Computed values

Crystal	Space group	Functional	Energy of formation [eV/atom]	experimental value
C₄H₈Br₂CdO₄Pb₂	P1̄, triclinic	r2SCAN+rVV10	-0.64	-
Na₂CdSiO₄	I4̄, tetragonal	r²SCAN	-2.21	-
La₂Ru₂Cu	Immm, orthorhombic	r²SCAN	-0.15	-
Sr2MnAsO6	I4/m	r2SCAN+U	-2.44	-
AgBiPtTe₃	Pnma, orthorhombic	r2SCAN+rVV10	-0.23	-
V₂Mo	Fmmm, orthorhombic	r²SCAN	-0.07	-
Nb₃V₄Fe₂	P1̄, triclinic	r²SCAN	-0.07	-
RbNaInBr3	P21/m	r2SCAN+rVV10	-1.43	-
CsAg₂BiS₃	P2₁/c, monoclinic	r2SCAN+rVV10	-0.59	-
Tl₂AgCaBr₅	Cmc2₁, orthorhombic	r2SCAN+rVV10	-1.29	-
Ca₈Zn₂P	C2/m, monoclinic	r²SCAN	-0.34	-
Tl4MoF7	C2/m	r2SCAN+U	-2.20	-
CsScGeBr₆	P312, trigonal	r2SCAN+rVV10	-1.51	-
Pd₁₄GaAl	P4/mmm, tetragonal	r²SCAN	-0.29	-
Rb₃Pu₂HfS₆	C2/m, monoclinic	r2SCAN+rVV10	-1.86	-
Cs₂Zn₃I₈	Cm, monoclinic	r2SCAN+rVV10	-1.04	-
MgHgNiF₆	P3̄1c, trigonal	r2SCAN+U	-2.57	-
MnCO₃	Pnma, orthorhombic	r2SCAN+U	-1.82	MnCO3 (R-3c): formation enthalpy = -894.1 kJ/mol, or -1.853 eV/atom (298 K)
TiAuSi₂	Cmcm, orthorhombic	r²SCAN	-0.32	-
MgMnPd6	P4/mmm	r²SCAN	-0.41	-
BaP3	C2/m	r²SCAN	-0.80	-
CaMgAu₂Ga₂	P3̄m1, trigonal	r²SCAN	-0.63	-
Rb5CuSb2	R-3m	r2SCAN+rVV10	-0.46	-
C20H30Li2N2O12	P-1	r2SCAN+rVV10	-0.59	-